First-principles data

fergusonite YNbO₄, Arᵢ defect | r2SCAN, against HSE06's band edges | acceptor transition level relative to the valence band maximum 4.43 eV